Formula & Space group & System & Method & Remark & Result \\
\hline
single gas-phase pair of neutral Li and Au atoms & - & lowest electronic state found, spin-unrestricted & scalar-relativistic Hartree-Fock & unlike r2SCAN's & net number of unpaired spins (0.35 Å apart) 2; net number of unpaired spins (0.8 Å apart) 2; net number of unpaired spins (0.9 Å apart) 2 \\
4H-SiC(0001) covered with H & - & reaction CH3(g) + H* → CH4(g) (abstraction by a radical) at a surface Si atom, 0.98 nm² cell & r2SCAN+rVV10 & - & Bader charge of the reacting Si atom at the transition state 2.70 e; Bader charge of the reacting H atom at the transition state -0.51 e; Bader charge of the reacting C atom at the transition state -0.11 e \\
amorphous indium gallium zinc oxide with an atomic ratio of In:Ga:Zn = 3:1:1 & - & O atom (bonded to 1 In and 2 Ga at 1.84 to 2.22 Å), defect-free, quenched sample 2 & HSE06 on r2SCAN geometries & such values missed their lab check; a learned potential made the glass & quadrupole coupling C_Q of ¹⁷O 3.40 MHz \\
the reaction Ni(iPr-amd)2* → Ni(CH3CH(CH2)NC(CH3)NCH(CH3)CH3)(iPr-amd)* + H* on Al/Ni-terminated NiAl(110) precovered with 8.5 H per nm² & - & 1.64 nm² cell, iPr-amd: N,N'-diisopropylacetamidinate & harmonic transition-state theory on RPBE//rev-vdW-DF2 & may be too fast, as any rise to the separated fragments isn't counted; the reactant is unbound in this method, so this means little & log10 of the forward rate constant in s⁻¹ (200 °C) 2.3; log10 of the forward rate constant in s⁻¹ (300 °C) 4.3; log10 of the forward rate constant in s⁻¹ (400 °C) 5.8 \\
gas-phase fragmentation of the ZnCl(OH)⁻ anion to Cl⁻ and neutral Zn(OH) & - & - & ωB97M-V//ωB97X-D3(BJ) & not checked against measurements & dissociation energy at 0 K 1.59 eV \\
orthorhombic RhSi & Pnma & (101) facet, outer planes as cut: Si/Si/Rh2/Rh2 at depths of 0.0/0.5/0.7/2.4 Å, axes: 5.6 × 3.1 × 6.4 Å & r2SCAN+rVV10//rev-vdW-DF2 & not checked against measurements & surface energy 2.29 J/m2 \\
O-site N in amorphous In-Ga mixed oxide ([In]:[Ga] = 1:1) & - & at an O site originally bonded to Ga at 1.85 Å, Ga at 1.88 Å, Ga at 2.04 Å & DD-PBE0 & a learned potential made the glass; not checked against measurements, and a related check on crystals missed; a single hole may be bound too weakly; one site in one model & effective correlation energy U -0.55 eV \\
reaction Co(acac)2(g) + 2 SiH3CH3(g) → CoSi2(s) + 4 C2H2(g) + 4 CO(g) + 9 H2(g) & - & acac: acetylacetonate & RPBE//rev-vdW-DF2 & this method missed its lab check, putting depositions too far uphill & electronic reaction energy 14.06 eV; reaction free energy with each gas at 1 bar (200 °C) 2.99 eV; reaction free energy with each gas at 1 bar (300 °C) 1.09 eV; reaction free energy with each gas at 1 bar (400 °C) -0.84 eV \\
CO adsorbate on monoclinic HfO₂(001) bearing 7.6 bridging F per nm² from fluorination & - & coverage 0.95 per nm², intact & ωB97M-V//r2SCAN+rVV10 & not checked against measurements; one of several forms of this termination; the surface is metastable, as it has a lower form & adsorption energy (negative if bound) -0.57 eV \\
bare Ta(110) substrate & - & ordered monolayer of the thiol C4H10S (R-SH → RS* + ½ H2, R = butyl), 3.72 molecules per nm², 2 per cell & BEEF-vdW on rev-vdW-DF2 geometries & this kind of calculation missed its lab check; such changes were mostly too negative & change in work function on coating -2.08 eV \\
aqueous half-reaction [VOF2(HF)2(H2O)]⁺ + e⁻ ⇌ [VF4(H2O)2] & - & - & ωB97M-V/SMD//B3LYP-D4 with no outer waters and a literature proton hydration energy & this method missed its lab check; the method's mean absolute error on like measurements is 0.49 V & standard reduction potential vs SHE 3.04 V \\
β-Ga₂O₃(010), hydroxylated, terminal OH 5.8 nm⁻², bridging OH 5.8 nm⁻² & - & reaction OH* + EtSH → SEt* + H2O (surface group's replacement), 1.37 nm² cell & rev-vdW-DF2//r2SCAN+rVV10 & not checked against measurements & activation barrier (from the adsorbed state) 0.36 eV; transition-state energy (relative to the separated reactants) -0.33 eV; reverse barrier (from the adsorbed products) 0.34 eV; overall barrier (largest rise from any state to a later one, desorption included) 0.47 eV \\